Computed values

We ran LAK on r²SCAN geometries on an O atom (bonded to 1 In, 1 Ga and 2 Zn; 3.87 Å from the defect) at interstitial H (charge -1; as H on metal; nearest metals Ga at 1.7 Å, Ga at 2.0 Å, Zn at 2.9 Å, Ga at 2.9 Å and Ga at 3.4 Å) in amorphous InGaZnO4 of low density (5.53 g/cm³) (remark: such values missed their lab check; a learned potential made the glass; usually not the lowest form at this charge; includes a lasting rearrangement of the glass) and found that its ¹⁷O quadrupolar coupling constant C_Q is -1.48 MHz.